Computed values

Crystal  Case  Theory  Closest Ag-Si separation at the solute atom [Å]  Closest Ag-Mo separation at the solute atom [Å]  net Bader charge of the Ag solute [e]  V_Vor(Ag solute) [Å³]
Ag substituting for Si at the (112)[1-10] symmetric tilt grain boundary in C11b MoSi2  most stable site, one solute atom per 0.82 nm²  r²SCAN  2.38  2.69  -0.28  16.3